Calculations on the etch step (*CH2)2(*O)SiF + HF(g) + H2O(g) → (*CH2)(*O)SiF2 + *CH3 + H2O(g) (HF breaking the Si-C back bond, with H2O as the proton's relay; CH2 in place of two of the site's O neighbours) on hydroxylated α-cristobalite SiO$_{2}$(101) with 4.9 single silanols per nm² (A = 1.63 nm² per surface cell) with r2SCAN+rVV10 yield a ΔZPE of activation from the adsorbed state of -0.10 eV, a zero-point correction to the apparent activation barrier, measured from the separated reactants of 0.09 eV, a zero-point contribution to E$_{coads}$ of both molecules before reaction of 0.19 eV and a ZPE correction to the reaction energy (separated reactants → separated products) of 0.12 eV.
Calculations on the etch step (*Si)2(*SiH)Si(CH3) + H2O(g) → (*Si)2Si(CH3)(OH) + *SiH2 (H2O breaking the Si-Si dimer bond) on silicon (100) surface in the 2×1 reconstruction with one hydrogen atom at each end of every dimer (1.18 nm² slab model) with r2SCAN+rVV10 yield a ZPE correction to E$_{a}$ (adsorbed state → TS) of -0.02 eV, a ZPE(TS) − ZPE(separated reactants) of 0.03 eV, a ΔZPE_ads (before reaction) of 0.04 eV and a vibrational zero-point correction to the product energy with respect to the infinitely separated reactants of 0.01 eV.